Simulation summary

## ordered SrCuSi1.75Ge0.25 [Cm, No. 8]
DFT-HSE06 results
electronic DOS in a window of about ±0.4 eV centered on the Fermi energy: 0.272 states/eV per atom

## MnFe2Co2 [C2/m, No. 12]
DFT-PBEsol results
remark: doubtful
magnetic moment: 0.93 μB/atom

## FrRb2Br3 [P-3m1, No. 164], neutral bromine-site vacancy (next to 3 Fr and 3 Rb), 24-atom cell, from the pure elements
DFT (LDA) results
defect formation energy: 4.24 eV

## (1 1 1)-oriented copper germanide surface [Pm-3m, No. 221], 14.8 Å film
DFT-PBEsol results
computed electronic band gap: 0.00 eV

## Ni7Zn [Fm-3m]
WC results
electronic DOS in a window of about ±0.4 eV centered on the Fermi energy: 1.307 states/eV per atom
spin polarization near EF: -44.74 %
largest atomic spin magnetic moment: 0.528 μ_B

## CaIn6Ga [P4/mmm, No. 123], neutral boron interstitial, 32-atom cell
r2SCAN+SOC results
electronic DOS in a window of about ±0.4 eV centered on the Fermi energy: 0.418 states/eV per atom

## (1 1 0)-oriented CrAl4 surface [I4/m, No. 87], 9.1 Å film
DFT-PBEsol results
avg. NN distance rNN: 2.612 Å
extent of the slab's atomic coordinates along the surface normal: 7.945 Å
shortest interatomic distance: 2.593 Å

## (1 0 0)-oriented YRh2B2C surface [I4/mmm, No. 139], 9.4 Å film
DFT-HSE06 results
remark: doubtful: it includes the strain energy of another functional's geometry
surface energy: 1.97 J/m²

## HfTe3Se [Ama2, No. 40]
DFT-PBEsol results
computed electronic band gap: 0.00 eV

## Sc2V3O8 [C2/m, No. 12], chlorine incorporated on the oxygen sublattice (next to 1 Sc and 2 V), 1 in 16
DFT-HSE06 results
total spin magnetic moment of the cell: 11 μ_B
largest atomic spin magnetic moment: 1.628 μ_B

## SrSnS2F [P4/nmm], (100) surface, 7.8 Å film
DFT-PBEsol results
CBM depth below vacuum: 4.26 eV

## V, (111) film, about 8 Å thick, with Ta for the outermost V
DFT-r2SCAN results
electronic DOS in a window of about ±0.2 eV centered on the Fermi energy: 1.492 states/eV per atom

## Ba2ZnGa3Al4 [P-4m2, No. 115]
r2SCAN+SOC results
electronic DOS in a window of about ±0.4 eV centered on the Fermi energy: 0.271 states/eV per atom

## (0 0 1)-oriented Pd2Te surface [I4/mmm, No. 139], 16.5 Å film
r2SCAN+rVV10 results
surface energy: 1.46 J/m²

## Ir6Al2B [Fm-3m], (111) surface, 9.1 Å film
DFT-HSE06 results
computed electronic band gap: 0.00 eV

## (1 1 0)-oriented MgScNi surface [P4/mmm, No. 123], 6.7 Å film
DFT (LDA) results
electronic DOS in a window of about ±0.2 eV centered on the Fermi energy: 0.690 states/eV per atom

## Sc2Ir3Rh3B4 [P2/m, No. 10], cobalt incorporated on the rhodium sublattice (site 1 of 3), 1 in 6
BEEF-vdW results
remark: doubtful: it includes the strain energy of another functional's geometry
substitution energy: 0.34 eV

## CrPd2Au6 [C2/m], (010) surface, 4.0 Å film
DFT-r2SCAN results
remark: not the ground state
electronic DOS in a window of about ±0.2 eV centered on the Fermi energy: 0.609 states/eV per atom
spin polarization near EF: 39.22 %
largest atomic spin magnetic moment: 3.930 μ_B

## (1 0 0)-oriented MnFe2Ni3 surface [C2/m, No. 12], 14.9 Å film
DFT (LDA) results
electronic DOS in a window of about ±0.2 eV centered on the Fermi energy: 1.325 states/eV per atom
spin polarization near EF: -47.29 %
largest atomic spin magnetic moment: 3.122 μ_B

## Hf2TiS2Se4 [P-3m1]
MVS results
remark: doubtful: the average over energy may be far from the value at the Fermi level itself, and can even change the other way
electronic DOS in a window of about ±0.4 eV centered on the Fermi energy: 0.171 states/eV per atom

## SrYPt2P2 [P-3m1, No. 164], neutral yttrium-site vacancy, 24-atom cell
DFT-PBEsol results
electronic DOS in a window of about ±0.4 eV centered on the Fermi energy: 0.540 states/eV per atom

## SrRh2B2 [Fddd, No. 70], barium incorporated on the strontium sublattice, 1 in 8
DFT-r2SCAN results
electronic DOS in a window of about ±0.4 eV centered on the Fermi energy: 0.228 states/eV per atom

## VSnS3Se [Ima2], Cl substituting for Se, 16.7% Cl
DFT-PBEsol results
electronic DOS in a window of about ±0.4 eV centered on the Fermi energy: 0.513 states/eV per atom
spin polarization near EF: 24.78 %
total spin magnetic moment of the cell: 4.66 μ_B
largest atomic spin magnetic moment: 0.840 μ_B

## Ta2W3S10 [Cm, No. 8]
rVV10 results
computed electronic band gap: 0.00 eV